DFT results

Q: What does DFT (r2SCAN) give for Pt4GaSi3 (Pm)?
A: The density of states at the Fermi level with spin-orbit coupling is 0.21 per eV per atom.

Q: What does r2SCAN+rVV10 give for Zr2TeSe3 (C2/m)?
A: The density of states at the Fermi level with spin-orbit coupling is 0.03 per eV per atom.

Q: What does DFT (r2SCAN) give for SnV3Ta2 (P63/mmc)?
A: The density of states at the Fermi level with spin-orbit coupling is 1.23 per eV per atom.

Q: What does DFT (r2SCAN) give for HfTi2Ni3PdAs4 (Pm)?
A: The density of states at the Fermi level with spin-orbit coupling is 0.21 per eV per atom.

Task: estimate the DFT (r2SCAN) result for ZnCuHfMg (F-43m).
Answer: density of states at the Fermi level with spin-orbit coupling 0.38 per eV per atom and cohesive energy per atom with spin-orbit coupling (SOC) 3.44 eV/atom

Task: estimate the DFT (r2SCAN) result for Pt14VTi (P4/mmm).
Answer: density of states at the Fermi level with spin-orbit coupling 1.07 per eV per atom and cohesive energy per atom with spin-orbit coupling (SOC) 5.46 eV/atom

Task: estimate the DFT (r2SCAN) result for Hf4Sb3 (I-43d).
Answer: density of states at the Fermi level with spin-orbit coupling 0.67 per eV per atom

Q: What does DFT (r2SCAN) give for Ba2Au2Al (C2/m)?
A: The density of states at the Fermi level with spin-orbit coupling is 0.60 per eV per atom.

Task: estimate the DFT (r2SCAN) result for Ba3In4Sn4 (Immm).
Answer: density of states at the Fermi level with spin-orbit coupling 0.35 per eV per atom

Q: What does DFT (r2SCAN) give for SnPt6Sc5 (Immm)?
A: The density of states at the Fermi level with spin-orbit coupling is 0.49 per eV per atom.

Q: What does r2SCAN+rVV10 give for SnZrSe3S (Pmn21)?
A: The density of states at the Fermi level with spin-orbit coupling is 0.04 per eV per atom.

Task: estimate the DFT (r2SCAN) result for Ti4InSb (C2/m).
Answer: density of states at the Fermi level with spin-orbit coupling 0.83 per eV per atom

Task: estimate the DFT (r2SCAN) result for TaNp3Na4N8 (R-3m).
Answer: density of states at the Fermi level with spin-orbit coupling 0.14 per eV per atom

Task: estimate the DFT (r2SCAN) result for PtTi6Sb (Pm-3).
Answer: density of states at the Fermi level with spin-orbit coupling 0.74 per eV per atom

Task: estimate the DFT (r2SCAN) result for CeRePO (P4/nmm).
Answer: density of states at the Fermi level with spin-orbit coupling 0.85 per eV per atom

Task: estimate the DFT (r2SCAN) result for Zr2HfScN (P4/mmm).
Answer: density of states at the Fermi level with spin-orbit coupling 0.86 per eV per atom and cohesive energy per atom with spin-orbit coupling (SOC) 5.96 eV/atom

Task: estimate the DFT (r2SCAN) result for SnCuPd6 (P4/mmm).
Answer: density of states at the Fermi level with spin-orbit coupling 0.78 per eV per atom

Q: What does DFT (r2SCAN) give for Al3Au2Ca (C2/m)?
A: The density of states at the Fermi level with spin-orbit coupling is 0.38 per eV per atom.

Task: estimate the DFT (r2SCAN) result for Zr7Hf2 (P-62m).
Answer: density of states at the Fermi level with spin-orbit coupling 1.08 per eV per atom and cohesive energy per atom with spin-orbit coupling (SOC) 5.65 eV/atom

Task: estimate the r2SCAN+rVV10 result for Bi2InAg2 (P21/m).
Answer: density of states at the Fermi level with spin-orbit coupling 0.36 per eV per atom

Q: What does r2SCAN+rVV10 give for Ba2Ca2BiSbN (I4mm)?
A: The density of states at the Fermi level with spin-orbit coupling is 0.53 per eV per atom.

Q: What does DFT (r2SCAN) give for AuSe2 (Pma2)?
A: The density of states at the Fermi level with spin-orbit coupling is 0.04 per eV per atom.

Task: estimate the r2SCAN+U+rVV10 result for TlCoBr4 (P-1).
Answer: density of states at the Fermi level with spin-orbit coupling 0.09 per eV per atom

Q: What does DFT (r2SCAN) give for GaIr2Y6 (Immm)?
A: The density of states at the Fermi level with spin-orbit coupling is 0.67 per eV per atom.

Q: What does DFT (r2SCAN) give for Rh3Pt8Cu2 (P-1)?
A: The density of states at the Fermi level with spin-orbit coupling is 1.34 per eV per atom and the cohesive energy per atom with spin-orbit coupling (SOC) is 5.03 eV/atom.

Q: What does DFT (r2SCAN) give for Pt3MgSr2Sb4 (P-4m2)?
A: The density of states at the Fermi level with spin-orbit coupling is 0.27 per eV per atom.

Q: What does r2SCAN+rVV10 give for PtAsS4 (C2/m)?
A: The density of states at the Fermi level with spin-orbit coupling is 0.54 per eV per atom.

Q: What does r2SCAN+rVV10 give for AgTe2Se4 (P-1)?
A: The density of states at the Fermi level with spin-orbit coupling is 0.38 per eV per atom.

Task: estimate the DFT (r2SCAN) result for Ir2V2Y (I4/mmm).
Answer: density of states at the Fermi level with spin-orbit coupling 0.54 per eV per atom and cohesive energy per atom with spin-orbit coupling (SOC) 5.89 eV/atom

Task: estimate the DFT (r2SCAN) result for NiHfC (P-62m).
Answer: density of states at the Fermi level with spin-orbit coupling 0.13 per eV per atom and cohesive energy per atom with spin-orbit coupling (SOC) 6.43 eV/atom

Task: estimate the r2SCAN+rVV10 result for TlK2TeS (P21/m).
Answer: density of states at the Fermi level with spin-orbit coupling 0.12 per eV per atom

Task: estimate the DFT (r2SCAN) result for Pd3IrBa8 (C222).
Answer: density of states at the Fermi level with spin-orbit coupling 0.57 per eV per atom